We ran r2SCAN+U and HSE06 on MnZrSnO$_{6}$ (P4$_{2}$nm) and found that its electronic permittivity is 5.24, its ionic permittivity is 14.5, its refractive index is 2.29, its birefringence is 0.139, its reflectance below the gap is 0.154 and its electronic polarisability is 14.3 Å³ per formula unit. We ran HSE06 on La$_{2}$NiGeO$_{6}$ (P2$_{1}$/c) and found that its electronic permittivity is 4.45, its refractive index is 2.11, its birefringence is 0.031, its reflectance below the gap is 0.127 and its electronic polarisability is 15.1 Å³ per formula unit. When Sr$_{3}$CaGe$_{2}$ (Ibam) is calculated with r²SCAN, the electronic permittivity is 12.0, the ionic permittivity is 24.0, the refractive index is 3.47, the birefringence is 0.187, the reflectance below the gap is 0.305 and the electronic polarisability is 38.5 Å³ per formula unit. When FeBr$_{3}$ (R$\bar{3}$) is calculated with HSE06, the electronic permittivity is 5.05, the refractive index is 2.25, the birefringence is 0.340, the reflectance below the gap is 0.147 and the electronic polarisability is 15.1 Å³ per formula unit. We ran r²SCAN on Zr$_{2}$Pd$_{2}$InBi (I$\bar{4}$2d) and found that its electronic permittivity is 20.9, its ionic permittivity is 4.20, its refractive index is 4.57, its birefringence is 0.016, its reflectance below the gap is 0.411 and its electronic polarisability is 27.5 Å³ per formula unit. We ran HSE06 on RbNa$_{2}$AuO$_{2}$ (Pnnm) and found that its electronic permittivity is 3.19, its refractive index is 1.79, its birefringence is 0.053, its reflectance below the gap is 0.080 and its electronic polarisability is 11.4 Å³ per formula unit. We ran r²SCAN on Sr$_{2}$ScO$_{3}$Cl (P4/nmm) and found that its electronic permittivity is 3.57, its ionic permittivity is 22.3, its refractive index is 1.89, its birefringence is 0.010, its reflectance below the gap is 0.095 and its electronic polarisability is 12.9 Å³ per formula unit. When orthorhombic perovskite BaHfS$_{3}$ is calculated with r²SCAN, the electronic permittivity is 7.61, the ionic permittivity is 40.8, the refractive index is 2.76, the birefringence is 0.015, the reflectance below the gap is 0.219 and the electronic polarisability is 20.2 Å³ per formula unit.